Computed values

Sr3MgIn in Cmcm by GGA-PBEsol => energy of formation -0.23 eV per atom